DFT results

DFT (PBEsol) predicts that CdHgZr2S6 [R32] has a formation energy of -0.98 eV per atom.
r2SCAN+D3(BJ) gives Bi3SbS2Te4 [Cm] a formation energy of -0.28 eV per atom.